First-principles data

[r²SCAN+rVV10] perovskite CaTiO3 with 2 Bi for Ca and 2 Sc for Ti in 8 formula units, one quasi-random cell, stress-free, space group P1, pseudocubic axes a ≤ b ≤ c (remark: this method missed its lab check; the perovskite cell's tilts and polarity may come from its cation order; the cell is polar, so this may be a frozen ferroelectric's response): soft TO mode frequency for E ∥ a = 107 cm-1, b-axis soft-mode frequency = 165 cm-1, soft-mode frequency along the c axis = 100 cm-1, fraction of the a-axis ionic permittivity due to the soft mode = 0.19, fractional soft-mode contribution to ε_ion along b = 0.16, soft-mode dielectric strength normalised to the sum over all polar phonons (E ∥ c) = 0.29